At the B3LYP-D4/C-PCM with 12 explicit outer waters level, [Cd(C2H4O7P2)(H2O)4]²⁻(aq) (octahedral, singlet, ligand bound by 2 phosphoryl O, protonated at alcohol O; ligand, in any protonation state: 1-hydroxyethane-1,1-diphosphonate) shows a mean bond length from Cd to the ligand's phosphoryl O of 2.295 Å, a mean bond length from Cd to water of 2.367 Å, a number of hydrogen bonds donated to the outer waters of 3 and a number of hydrogen bonds accepted from the outer waters of 13.